First-principles data

* gas-phase dissociation SnH2(OMe2) → SnH2 + Me2O: ωB97M-V//ωB97X-D3(BJ) (remark: not checked against measurements) BDE(0 K) 0.64 eV